1. β-Si₃N₄(0001) functionalized with NH₂ at 6.0/nm² and NH at 6.0/nm², band of the symmetric C-H stretch of CH3 bonded to O (2 modes per cell) at the reacting site after the step N-H* + SiPh(OMe)3 → N-SiPh(OMe)2* + MeOH, 1.5 nm² surface cell: PBEsol (remark: not checked against measurements; the product may have lower forms) infrared intensity per cell for polarization perpendicular to the surface 31 km/mol